According to HSE06, monoclinic Al₃GaAs₂PSb (space group Pm) has a lattice constant a of 7.048 Å, a lattice constant b of 4.066 Å, a lattice constant c of 7.055 Å, a density of 3.950 g/cm³, a mean distance to the nearest neighbour of 2.450 Å and a β of the conventional cell of 109.5 °. According to rVV10, trigonal Ti₄S₃Se₃Te₂ (space group P3m1) has a density of states within about 0.4 eV of the Fermi level of 0.511 states/eV per atom, a shear modulus (Hill average) of 17.03 GPa, a Young's modulus (Hill average) of 44.04 GPa, an elastic constant C11 of 96.87 GPa, an elastic constant C12 of 26.81 GPa and an elastic constant C13 of 14.29 GPa. According to HSE06, Ni3Si (space group Pm-3m) (+2% uniaxial strain along [110]) (remark: without LO-TO splitting) has a highest zone-center phonon frequency of 331 cm⁻¹. According to r2SCAN, V₂CGe MAX phase (pressurized to 6 GPa) has a resistivity at 300 K of 25.1 μΩ cm. In the lab, V2CGe (P63/mmc) at ambient pressure shows a resistivity of 36 μΩ cm (300 K). At the r2SCAN+D3(BJ) level, trigonal Mo₂W₂S₇Se (space group P3m1) (+1.5% (0001) biaxial strain) shows a strain normal to the (0001) plane of -0.555 %. At the PBEsol level, orthorhombic SnAl₂Co₂Si (space group Imma) shows a net magnetic moment of 0.15 μB per atom. According to PBEsol, tetragonal Pd₃AgCa₈ (space group P422) has a density of states within about 0.4 eV of the Fermi level of 0.673 states/eV per atom. According to PBEsol+DMFT, tetragonal Co₄Ni (space group I4/m) has a largest lasting moment of a d shell in the paramagnet of 0.876 μB, a largest instantaneous moment of a d shell of 1.646 μB and a mass enhancement of the quasiparticles of 2.449. According to HSE06, cubic RhRuHf₂ (space group Fm-3m) has a volume of 17.0 Å³ per atom. According to HSE06, WAlO4 (space group C2/m) (remark: without LO-TO splitting) has a highest zone-center phonon frequency of 909 cm⁻¹. At the PBEsol level, cubic rubidium hexafluorogermanate (space group Fm-3m) (in the unit cell of Cs₂GeF₆) shows a computed smallest direct gap of 5.913 eV. According to GFN1-xTB (tight binding), hcp ruthenium (space group P6₃/mmc) (uniaxially strained by +3% along [0001], zero transverse strain) has a lowest optical phonon at the zone centre (negative if imaginary) of 124.8 cm⁻¹. According to PET-MAD-S 1.6 (machine-learned potential), cubic Ag₂Pt₆B (space group Fm-3m) has a shear modulus (Hill average) of 43.85 GPa, a Young's modulus (Hill average) of 121.9 GPa, an elastic constant C11 of 248.1 GPa, an elastic constant C12 of 153.9 GPa, an elastic constant C44 of 41.81 GPa and a Poisson's ratio (Hill average) of 0.390. At the HSE06 level, monoclinic CdK₂GeS₄ (space group C2) shows a computed smallest direct gap of 3.389 eV, a hole mass (harmonic mean over directions) of 1.062 m_e, a shear modulus (Hill average) of 8.71 GPa, a Young's modulus (Hill average) of 23.53 GPa, a Poisson's ratio (Hill average) of 0.350 and a longitudinal speed of sound in a polycrystal of 3.583 km/s. According to MACE-MPA-0 (machine-learned potential), cubic ZnIrLaY (space group F-43m) has a shear modulus (Hill average) of 25.43 GPa, a Young's modulus (Hill average) of 69.29 GPa, an elastic constant C11 of 123.8 GPa, an elastic constant C12 of 63.89 GPa, an elastic constant C44 of 22.80 GPa and a Poisson's ratio (Hill average) of 0.362. According to PBEsol, SrHfNb2O8 (space group P-3m1) has a hole mass (harmonic mean over directions) of 3.266 m_e, a shear modulus (Hill average) of 18.52 GPa, a Young's modulus (Hill average) of 51.23 GPa, an elastic constant C11 of 121.2 GPa and an elastic constant C12 of 80.39 GPa. At the PBEsol level, hexagonal SnSc₄N₂Se (space group P-6m2) (remark: doubtful) shows a resistivity from phonons at 300 K (along c) of 296.1 μΩ cm. At the r2SCAN level, rhombohedral Zn₂CdMgTe₄ (space group R3m) shows a hole mass (harmonic mean over directions) of 0.319 m_e. At the PBEsol level, tetragonal Ag₃V₂ (space group I4/mmm) (remark: without LO-TO splitting) shows a highest zone-center phonon frequency of 237 cm⁻¹. According to HSE06, W3Fe5 (space group P4/mmm) (at 4.5 GPa) (remark: without LO-TO splitting) has a highest zone-center phonon frequency of 329 cm⁻¹. At the r2SCAN level, rhombohedral AlGa₄AsSb₄ (space group R3m) shows a lattice constant a of 4.283 Å, a lattice constant c of 52.44 Å, a density of 5.190 g/cm³ and a mean distance to the nearest neighbour of 2.595 Å. According to PET-OMat-S (machine-learned potential), K2Na2SeTe (space group P4mm) has a lowest optical phonon at the zone centre (negative if imaginary) of 64.39 cm⁻¹. According to GW (G0W0@HSE06), orthorhombic Ca₂PF (space group Pmmn) (+1% (001) biaxial strain) has a computed band gap of 2.69 eV. According to r2SCANh, orthorhombic Hf₂TiZrO₈ (space group C222) (in the unit cell of ZrTiGe₂O₈) has a computed smallest direct gap of 4.781 eV.